Calculated properties

[a mean-field microkinetic model on r²SCAN+rVV10//rev-vdW-DF2 (worse than guessing on published processes)] thermal ALD of Ru on Ru(10-11) from Ru(C2H5)Cp(CO)2, then HCOOH, doses: 10 Pa for 2 s then 100 Pa for 10 s, with 5 s purges (remark: this model missed its lab check; the model has no sink for the precursor's carbon, so any that stays limits growth; self-limited growth, with solid C favoured): net Ru growth per cycle (400 °C) = 2.3 atoms/nm²